Calculated properties

Within MACE-MPA-0 (machine-learned potential), BaGe3O4 (P-62c, #190) (on the lattice of BaSn3O4) is found to have an elastic constant C44 of 20.28 GPa and a Poisson's ratio (Hill average) of 0.232.
Within HSE06, MnSO4 (C2/c) (remark: not the ground state) is found to have a calculated band gap of 4.64 eV.
Within GAM, ordered Hg0.75Mg0.25Te (R3m, #160) is found to have a shear modulus (Hill average) of 11.71 GPa, a Young's modulus (Hill average) of 30.72 GPa, an elastic constant C11 of 46.36 GPa, an elastic constant C12 of 19.75 GPa, an elastic constant C13 of 15.89 GPa and an elastic constant C33 of 48.53 GPa.
Within PBEsol, CrFe3N4 (Pc, #7) is found to have a mean distance from the Cr site to its 4 nearest neighbours of 1.829 Å.